PBEsol ΔSCF on HSE06 geometries run on Si3N4/Al0.25Ga0.75N (polar faces), N atom (bonded to 4 Si at 1.69 to 1.85 Å; 4.3 Å from the defect's centre; 3.4 Å into the amorphous Si3N4 from the interface at the N face (000-1) of Al0.25Ga0.75N) at an N vacancy (charge +3; 0.8 Å into the Al0.25Ga0.75N from the interface at the N face (000-1) of Al0.25Ga0.75N) in a stack (remark: atoms' shifts narrowly missed their lab check; one small model of the interface) finished: N 1s CLS vs. the same atom with the defect absent = 1.87 eV, initial-state contribution to the N 1s core-level shift relative to the same atom without the defect = 1.96 eV, final-state (screening) contribution to the N 1s binding energy shift relative to the same atom in the defect-free structure = -0.09 eV
RPBE ΔSCF on r2SCAN+rVV10 geometries run on bare NiSi(010), in the setting Pnma, whose b is the shortest axis, N atom (bonded to H and 2 Si, and to Si of the surface) of intact adsorbed SiMe3(NHSiMe3), coverage 0.44 per nm² (remark: not checked against measurements; the thin slab distorts; the surface is metastable, as it has a lower form; at best metastable, as a reacted form is lower) finished: core-level N 1s binding-energy shift (relative to N bonded to H and 2 Si in gaseous SiMe3(NHSiMe3), after adding the adsorbate-free surface's work function) = 0.96 eV
r2SCAN ΔSCF on r2SCAN+rVV10 geometries run on (-111)-oriented monoclinic ZrO2 after surface hydroxylation (4.5 × 10¹⁴ OH/cm² in bridging sites), N atom (bonded to 2 H and C, and to Zr of the surface; donating an H bond to O) of intact adsorbed (3-aminopropyl)triethoxysilane, 0.75 nm⁻² coverage (remark: not checked against measurements; a bond of the surface opens) finished: core-level N 1s binding-energy shift (relative to N bonded to 2 H and C in gaseous APTES) = -0.53 eV, initial-state part of the N 1s shift (relative to N bonded to 2 H and C in gaseous APTES) = 1.14 eV, final-state (screening) part of the N 1s shift (relative to N bonded to 2 H and C in gaseous APTES) = -1.67 eV
PBEsol ΔSCF on r2SCAN+rVV10 geometries run on (110) surface of tungsten with a 2×1 superstructure of oxygen in threefold hollows at half-monolayer coverage, N atom (in C2H6N; bonded to 2 C, and to 2 W of the surface) of the adsorbed product of the step SiMe3(NMe2) → SiMe3* + NMe2*, 0.88 nm⁻² coverage (remark: not checked against measurements; the product may have lower forms) finished: core-level N 1s binding-energy shift (relative to N bonded to 2 C and Si in gaseous SiMe3(NMe2), after adding the adsorbate-free surface's work function) = -0.05 eV